Computed values

| compound | system | method | remark | enthalpy at 298 K relative to the separated reactants [kJ/mol] |
|---|---|---|---|---|
| Mo(CO)5···B(OH)(OSiH3)2 precursor complex en route to MoH(OB(OSiH3)2)(CO)5 in the gas phase | singlet; second reactant: a molecular model of boron's hydroxyl; surface modeled: silica | ωB97M-V//ωB97X-D3(BJ) | not checked against measurements | -72.9 |
| exit-channel complex of the gas-phase HfF4 + SiH2Cl2 → Hf(SiHCl2)F3 + HF silylation | multiplicity: singlet | PBE0-D3(BJ)//ωB97X-D3(BJ) | not checked against measurements | 143.0 |
| intermediate of the gas-phase ligand exchange Ni(tmeda)Cl2 + AlH3 → NiH(tmeda)Cl + AlH2Cl | triplet, with both the old and the new bonds; tmeda: tetramethylethylenediamine | PBE0-D3(BJ)//ωB97X-D3(BJ) | not checked against measurements | -139.4 |
| product complex of the gas-phase reaction Si(CH3)2(N(CH3)2)2 + B(OH)(OSiH3)2 → Si(CH3)2(N(CH3)2)(OB(OSiH3)2) + HN(CH3)2 | singlet; second reactant: a molecular model of boron's hydroxyl; surface modeled: silica | r2SCAN-D4//ωB97X-D3(BJ) | not checked against measurements | -126.5 |
| reactant complex of the gas-phase ligand exchange SiHCl3 + Al(N(CH3)2)3 → SiHCl2N(CH3)2 + Al(N(CH3)2)2Cl | multiplicity: singlet | PBE0-D3(BJ)//ωB97X-D3(BJ) | not checked against measurements | -42.1 |
| reactant complex of the gas-phase reaction Mo(cyclo[CH2CHCHCHCHCHCH])(CO)2 + Si(OH)2(OSiH3)2 → MoH(cyclo[CH2CHCHCHCHCHCH])(OSi(OH)(OSiH3)2)(CO)2 | singlet; second reactant: a molecular model of a geminal silanol; surface modeled: silica | PBE0-D3(BJ)//ωB97X-D3(BJ) | not checked against measurements | -124.2 |
| the product complex of the gas-phase reaction HfCpCl3 + SiH(OSiH3)3 → HfHCpCl2 + SiCl(OSiH3)3 | singlet; second reactant: a molecular model of a hydride; surface modeled: silica | ωB97M-V//ωB97X-D3(BJ) | not checked against measurements | 37.7 |
| reactant complex of the gas-phase oxidative addition RhCp(CO) + HI → RhHCpI(CO) | multiplicity: singlet | PW6B95-D3(BJ)//ωB97X-D3(BJ) | not checked against measurements | -95.6 |
| the product complex of the gas-phase protolysis Ir(acac)(CO)2 + HCl → IrCl(CO)2 + Hacac | singlet; Hacac: acetylacetone (enol), acac: acetylacetonate | PW6B95-D3(BJ)//ωB97X-D3(BJ) | not checked against measurements | -40.6 |
| post-reaction complex of the gas-phase protolysis WOF4 + HCl → WOClF3 + HF | multiplicity: singlet | r2SCAN-D4//ωB97X-D3(BJ) | not checked against measurements | -8.1 |
| product complex of the gas-phase reaction RuCp2 + Si(NH2)4 → Ru(NHSi(NH2)3)Cp + CpH | singlet; second reactant: a molecular model of an amino group; surface modeled: silicon nitride | ωB97M-V//ωB97X-D3(BJ) | not checked against measurements | 158.6 |
| product complex of the gas-phase reaction Hf(N(CH3)2)3Cp + SiH3NHSiH3 → Hf(N(SiH3)2)(N(CH3)2)2Cp + HN(CH3)2 | singlet; second reactant: a molecular model of an imide bridge; surface modeled: silicon nitride | PBE0-D3(BJ)//ωB97X-D3(BJ) | not checked against measurements | -64.4 |
| reactant complex of the gas-phase protolysis MoO2Br2 + CH3CH(CH3)OH → MoO2(CH3CH(CH3)O)Br + HBr | multiplicity: singlet | ωB97M-V//ωB97X-D3(BJ) | not checked against measurements | -53.4 |
| the reactant complex of the gas-phase reaction HfCl4 + Si(OCH3)(OSiH3)3 → Hf(CH3O)Cl3 + SiCl(OSiH3)3 | singlet; second reactant: a molecular model of a methoxy group; surface modeled: silica | PW6B95-D3(BJ)//ωB97X-D3(BJ) | not checked against measurements | -104.8 |
| intermediate of the gas-phase reaction MoOF4 + HOSiH2OSiH2OH → MoO(OSiH2OSiH2OH)F3 + HF | singlet, whose only reacting bonds are the old H-O and the new H-F, off the path; path: proton relay through the neighboring OH; second reactant: a molecular model of a pair of neighbouring silanols; surface modeled: silica | ωB97M-V//ωB97X-D3(BJ) | not checked against measurements | -84.6 |
| the reactant complex of the gas-phase protolysis MoO2Br2 + H2O2 → MoO2(OOH)Br + HBr | singlet | PW6B95-D3(BJ)//ωB97X-D3(BJ) | not checked against measurements | -32.2 |
| the reactant complex of the gas-phase oxidative addition RuCl2(CO)2 + NH3 → RuH(NH2)Cl2(CO)2 | singlet | ωB97M-V//ωB97X-D3(BJ) | not checked against measurements | -156.4 |
| gas-phase MoOCl3···AlH(CH3)2 adduct formed prior to ligand exchange to MoH(O)Cl2 and Al(CH3)2Cl | spin multiplicity 2 | r2SCAN-D4//ωB97X-D3(BJ) | not checked against measurements | -137.8 |
| product complex for the gas-phase ligand-exchange reaction MoO2F2 + Al(CH3)2Cl → MoO2ClF + Al(CH3)2F | multiplicity: singlet | PW6B95-D3(BJ)//ωB97X-D3(BJ) | not checked against measurements | -119.4 |
| the reactant complex of the gas-phase reaction WCl5 + Si(OOH)(OSiH3)3 → W(OOSi(OSiH3)3)Cl4 + HCl | doublet; second reactant: a molecular model of a hydroperoxide; surface modeled: silica | PBE0-D3(BJ)//ωB97X-D3(BJ) | not checked against measurements; strong spin-orbit coupling is left out | -81.4 |
| gas-phase MoCl4···Si2H6 adduct formed prior to ligand exchange to MoHCl3 and SiH3SiH2Cl | triplet electronic state | ωB97M-V//ωB97X-D3(BJ) | not checked against measurements | -14.1 |
| intermediate of the gas-phase oxygen transfer Co(CO)3 + N2O → CoO(CO)3 + N2 | doublet, with both the old and the new bonds | PBE0-D3(BJ)//ωB97X-D3(BJ) | not checked against measurements; spin-contaminated | 56.1 |
| the reactant complex of the gas-phase abstraction Ti(N(CH3)2)4 + OH → Ti(CH3NCH2)(N(CH3)2)3 + H2O | doublet | PBE0-D3(BJ)//ωB97X-D3(BJ) | not checked against measurements | -199.2 |
| reactant complex of the gas-phase reaction Hf(N(CH3)2)3Cp + SiH3OH → Hf(N(CH3)2)3(OSiH3) + CpH | singlet; second reactant: a molecular model of a lone silanol, in its smallest model; surface modeled: silica | ωB97M-V//ωB97X-D3(BJ) | not checked against measurements | -59.2 |